Simulation summary

tetragonal B$_{2}$AsN (#115) ((001) biaxial strain, ε$_{∥}$ = +1.5%, ε$_{⊥}$ = 0) was studied in MACE-MPA-0 (machine-learned potential) (remark: doubtful: it relaxed to a cell whose proportions differ from the given one's by over 8%; without LO-TO splitting), where its highest phonon wavenumber at q = 0 (without LO–TO splitting) equals 760 cm^-1.
rhombohedral Ta-W-Mn compound Ta$_{2}$W$_{3}$Mn (#166) was studied in r2SCAN (remark: without LO-TO splitting), where its highest phonon wavenumber at q = 0 (without LO–TO splitting) equals 358 cm^-1.
rhombohedral magnesium bismuth zirconium oxide (MgBi$_{2}$ZrO$_{6}$) (#148) was studied in r2SCAN (remark: doubtful), where its harmonic mean of the directional hole effective masses equals 1.822 m_0.
Bi2SiO5 (Cmc21) was studied in optB88-vdW, where its V/N equals 14.4 Å^3/atom.
Within HSE06, trigonal scandium hafnium tin nitride (ScHfSnN) (#164) (remark: without LO-TO splitting) is found to have a highest phonon wavenumber at q = 0 (without LO–TO splitting) of 533 cm^-1.
orthorhombic Zr$_{2}$BC (#38) was studied in PBEsol, where its V/N equals 12.4 Å^3/atom.
rhombohedral Sr-Mg-Ir-Ga compound SrMgIrGa (#160) was studied in r2SCAN-L, where its V/N equals 23.5 Å^3/atom.
Within HSE06, monoclinic GaAlP$_{2}$O$_{8}$ (#5) (remark: doubtful: it includes the strain energy of another functional's geometry) is found to have an energy relative to the composition-weighted average of GaPO$_{4}$ and AlPO$_{4}$ in their C2221 forms of 0.240 meV per atom.
Within PET-OMat-S (machine-learned potential), trigonal Ba-Ni compound Ba$_{2}$Ni$_{3}$ (#164) is found to have a V/N of 27.8 Å^3/atom.
When unstrained PbO (α-PbO litharge, tetragonal, P4/nmm) is measured, the band gap is 1.92 eV. litharge (PbO) (+1.6% strain along [100], no Poisson relaxation) was studied in CAM-B3LYP, where its theoretical energy band gap equals 4.64 eV.
trigonal nickel cobalt silicide (NiCo$_{2}$Si$_{2}$) (#156) was studied in r2SCAN, where its E$_{f}$ equals -0.27 eV atom⁻¹.
Within PBEsol, orthorhombic Cu-Ir compound Cu$_{2}$Ir (#63) is found to have an electronic density of states near the Fermi level (within about 0.2 eV) of 0.881 states/eV per atom, a Voigt–Reuss–Hill shear modulus of 65.88 GPa, an isotropic Young's modulus in the Voigt–Reuss–Hill (VRH) scheme of 179.5 GPa, a ħω_p (directional average) of 3.961 eV, a ⟨ρλ⟩ (orientational average) of 9.900 10⁻¹⁶ Ω m² and a Poisson's ratio ν$_{H}$ in the Hill approximation of 0.362.